Simulation summary

- CeRu2P2 (space group I4/mmm), (100) surface, 6.0 Å film: HSE (remark: doubtful: it includes the strain energy of another functional's geometry) surface formation energy 2.04 J/m²